Simulation summary

Cu2ZnGeTe2S2 (Fmm2), at 300 K
functional: r2SCAN
frequency at which the normalised accumulated lattice thermal conductivity for 100 nm crystallites reaches 50%: 46 cm-1
frequency at which the normalised accumulated lattice thermal conductivity for 100 nm crystallites reaches 90%: 83 cm-1